Simulation summary

hexagonal lanthana, oxygen divacancy (V<sub>O</sub>–V<sub>O</sub>), charge -2, spin 1, on the O site with 6 La at a mean 2.73 Å and the O site with 4 La at a mean 2.39 Å, about Cs symmetry, nucleus: La with 5 O at 2.35 to 2.88 Å, 3.81 Å from the atom with the most spin, mean of 2 alike; r2SCAN on HSE06 geometries (remark: hardly checked against measurements for such a metal; the orbital term is left out, and may be large; the isotropic part lacks core polarization); isotropic hyperfine constant a<sub>iso</sub> of ¹³⁹La: 1.90 MHz; ¹³⁹La dipolar hyperfine term A<sub>dip</sub> (A∥ = A<sub>iso</sub> + 2A_dip): 8.78 MHz